First-principles data

We ran HSE06 on substitutional W on the Si site near the Si$_3$N$_4$ surface covered with SiO$_2$ (1.2 Å into the amorphous SiO2 from interface 2, at a site bonded to 1 N + 3 O) (remark: one site in one model; this method missed its lab check) and found that its thermodynamic charge-state transition energy (+1/0) measured from the valence band top of amorphous Si$_3$N$_4$ is 1.77 eV, its conduction band minimum of amorphous Si$_3$N$_4$ minus the (+1/0) charge transition level is 2.68 eV, its thermodynamic charge-state transition energy (+1/0) measured from the valence band top of amorphous SiO$_2$ is 4.10 eV and its conduction band minimum of amorphous SiO$_2$ minus the (+1/0) charge transition level is 3.37 eV.